Calculated properties

Calculations on Sr9Sn3O2 (P-3m1) with r2SCAN yield a cell volume per atom of 31 Å^3/atom.